Computed values

| Compound | Symmetry | System | Method | Mean Si–O distance (defect Si to 4 O neighbours) [Å] |
|---|---|---|---|---|
| ordered Hf$_{0.5}$Zr$_{0.5}$O$_{2}$ | Pc, #7 | complex of a Si atom occupying a Hf lattice site and an O vacancy defect, polar o-phase, alternating Hf/Zr (001) layers, q = +2, 3-coordinate O site, defect point group C1 | HSE06 at r2SCAN's lattice | 1.679 |